1. Ga4AlAs4Sb (R3m), neutral Ga vacancy (site 1 of 4), 30-atom cell: r2SCAN+rVV10 calculated energy separation between the highest filled and lowest empty states 0.000 eV
2. Fe3ZnAl4 (P4/mmm, #123), Ga at the Zn position (GaZn), 1 out of 4: DFT-PBEsol DOS near E_F (about ±0.4 eV) 0.785 states/eV per atom, total magnetization of the cell 0.002 μ_B, largest local spin magnetic moment μ_spin 0.001 μ_B